formula & system & theory & remark & electric quadrupole coupling constant C_Q of the O-17 nucleus [MHz] \\
\hline
InGaZnO₄ in the amorphous phase & O atom (bonded to 1 Ga and 2 Zn; 3.00 Å from the defect) at interstitial H (charge -1; as H on metal; nearest metals Ga at 1.6 Å, Zn at 2.0 Å, Ga at 2.8 Å, In at 3.0 Å and Ga at 3.3 Å) & LAK on r2SCAN geometries & such values missed their lab check; a learned potential made the glass; usually not the lowest form at this charge; includes a lasting rearrangement of the glass & 4.07 \\